Task: estimate the r²SCAN result for PbCuScSeS₂ (space group Cmcm).
Answer: calculated lowest direct bandgap 1.39 eV and calculated band gap including spin-orbit coupling 0.76 eV

Task: estimate the r²SCAN+rVV10 result for SrAgSCl (space group R-3m).
Answer: calculated lowest direct bandgap 2.12 eV

Q: What does HSE give for YInSnCl₆ (space group P312)?
A: The calculated lowest direct bandgap is 4.06 eV, the calculated band gap including spin-orbit coupling is 3.87 eV and the calculated lowest direct energy gap with spin–orbit effects is 4.00 eV.

Task: estimate the HSE result for BaBiO(AsO4) (space group P-1).
Answer: calculated lowest direct bandgap 4.75 eV, calculated band gap including spin-orbit coupling 4.41 eV and calculated lowest direct energy gap with spin–orbit effects 4.41 eV

Task: estimate the HSE result for CaFeAmO₄ (space group Cmc2₁).
Answer: calculated lowest direct bandgap 2.82 eV

Q: What does HSE give for TaS₂BrCl (space group P-1)?
A: The calculated lowest direct bandgap is 2.40 eV, the calculated band gap including spin-orbit coupling is 2.36 eV and the calculated lowest direct energy gap with spin–orbit effects is 2.38 eV.

Task: estimate the HSE result for TlInGa₂Br₈ (space group I-4m2).
Answer: calculated lowest direct bandgap 3.38 eV, calculated band gap including spin-orbit coupling 3.19 eV and calculated lowest direct energy gap with spin–orbit effects 3.22 eV

Q: What does HSE give for Rb₂MgPo₂ (space group Ibam)?
A: The calculated lowest direct bandgap is 2.39 eV, the calculated band gap including spin-orbit coupling is 1.65 eV and the calculated lowest direct energy gap with spin–orbit effects is 1.65 eV.